Calculated properties

At the rev-vdW-DF2 level, bond cleavage in HCHO* yielding HCO* and H* on the (111) facet of Ir after preadsorption of 1.9 C5H4Et per nm² (cell cross-section 1.61 nm^2) (remark: the saddle is mainly another motion than the bond's breaking) shows a transition-state C–H bond length for the bond being broken of 1.18 Å, a magnitude of the imaginary frequency at the transition state in the rigid-slab approximation of 145 cm⁻¹, a net atomic Bader charges summed over the adsorbate in the transition state of -0.52 e and an E_ZPE(TS) − E_ZPE(IS) of -0.09 eV.

At the rev-vdW-DF2 level, the dissociation of adsorbed CH3OH into adsorbed CH2OH and H on PF3-precovered Rh(111) (3.0 PF3 per nm²) (cell cross-section 1.01 nm^2) shows a transition-state C–H bond length for the bond being broken of 1.49 Å, a magnitude of the imaginary frequency at the transition state in the rigid-slab approximation of 911 cm⁻¹, a net atomic Bader charges summed over the adsorbate in the transition state of 0.07 e and an E_ZPE(TS) − E_ZPE(IS) of -0.16 eV.